Calculated properties

aluminum antimonide (AlSb) (F-43m, no. 216), substitutional Si on the Sb site at the Sb-core 30° Shockley partial, Burgers vector 1/6⟨112⟩, line along ⟨110⟩, glide plane (111), core structure: glide set, with its core atoms paired along the line, one defect per 17.5 Å of line; HSE06 on r2SCAN geometries (remark: not checked against measurements); most stable charge state (at the core, Fermi level at mid-gap): -1 e; most stable charge state (in the bulk, Fermi level at mid-gap): -1 e
one F atom on free-standing graphene with a trivacancy; RPBE-D3(0) on r2SCAN+rVV10 geometries (remark: r2SCAN+rVV10 missed the one such barrier measured; only between two bound sites, not for getting free; leaving the opening costs more; partly strain, at r2SCAN+rVV10's lattice constant); barrier to pass through the sheet from where it lands: 0.29 eV
hydroxylated monoclinic ZrO$_2$ (-111) facet with 4.5 μ-OH groups per nm², surface O atom (bonded to H and Zr, and to In of the adsorbate; 0.4 Å above the adsorbate-free surface's top heavy atom) beside intact adsorbed InMe3, areal coverage of 0.75 per square nanometer; HSE06 ΔSCF on r2SCAN+rVV10 geometries (remark: its lab check passed, but had no case like this; a bond of the surface opens); core-level O 1s binding energy (from the vacuum level of the adsorbate-free surface, calibrated to one measured line): 536.05 eV; core-level O 1s binding-energy shift (relative to the substrate's own line): 1.41 eV
amorphous multicomponent oxide with In, Ga and Zn cations in a mole ratio of 1:3:6, Ga atom (bonded to 4 O at 1.83 to 1.93 Å), sample 6, generated by quenching, no defect introduced; r2SCAN (remark: such values missed their lab check; a learned potential made the glass); quadrupole coupling C_Q of ⁷¹Ga: 14.1 MHz; field-gradient asymmetry η: 0.63
zinc-blende ZnS (F-43m), Na on Zn's site, charge -1, atom: S with 3 Zn at 2.28 Å and 1 Na at 2.55 Å, 2.6 Å from the defect; r2SCAN ΔSCF (remark: such values missed their lab check, which had only other elements); core-level S 2p binding-energy shift (relative to the perfect crystal): -0.99 eV; initial-state part of the S 2p shift (relative to the perfect crystal): -1.13 eV; final-state (screening) part of the S 2p shift (relative to the perfect crystal): 0.14 eV
β-Si$_3$N$_4$(0001) (OH: 6.0 nm⁻², NH: 6.0 nm⁻²), band of the Si-O stretch of OH bonded to Si (2 modes per cell) at the reacting site before the step O-H* + SiMe3(NMe2) → O-SiMe3* + HNMe2, in-plane cell area of 1.5 nm²; PBEsol (remark: such values missed their lab check in r2SCAN+rVV10); harmonic wavenumber (intensity-weighted mean): 913 cm-1
silicon (Si), substitutional Zn atom neighboring an interstitial Ni atom (Zn$_{Si}$–Ni$_{i}$), lowest-energy structure taken separately for each charge; r2SCAN; lowest principal value of the elastic dipole (positive if it expands the crystal) (charge -1, Fermi level at the valence band top): -0.7 eV; middle principal value of the elastic dipole (positive if it expands the crystal) (charge -1, Fermi level at the valence band top): 4.8 eV; highest principal value of the elastic dipole (positive if it expands the crystal) (charge -1, Fermi level at the valence band top): 7.8 eV
4H-silicon carbide (P6$_3$mc, no. 186), Mg incorporated on the Si sublattice neighboring Sc incorporated on the Si sublattice (Mg$_{Si}$–Sc$_{Si}$), 4H polytype, charge -1, spin 1, on the hexagonal site of Si and the quasi-cubic site of Si, about C1 symmetry, nucleus: C with 3 Si at 1.85 to 1.86 Å and 1 Mg at 2.14 Å, 3.3 Å from the atom with the most spin; r2SCAN on HSE06 geometries (remark: the ground state is unsure; in a test radical the isotropic part was over 25% off the all-electron value); isotropic ¹³C hyperfine coupling a: 36.4 MHz; axial ¹³C hyperfine coupling b (A∥ = a + 2b): 23.3 MHz